formula, space group, functional, remark, magnetic moment per atom [μB/atom]
orthorhombic W23IrN48, "C222, #21", r2SCAN, the magnetic order is undecided, 0.01
tetragonal MoHfN, "P4/nmm, #129", r2SCAN+rVV10, -, 0.00
trigonal ordered Hg0.8Cd0.2S, "P3m1, #156", HSE06+D3, -, 0.00
rocksalt LaTe, "Fm-3m, #225", PBEsol, -, 0.00
rhombohedral W4Nb, "R-3m, #166", r2SCAN, -, 0.00
monoclinic GeSiS3, "P21/c, #14", r2SCAN+rVV10, -, 0.00
orthorhombic SnCaBa, "Pnma, #62", r2SCAN, -, 0.00
CaB12, Fm-3m, r2SCAN+rVV10, -, 0.00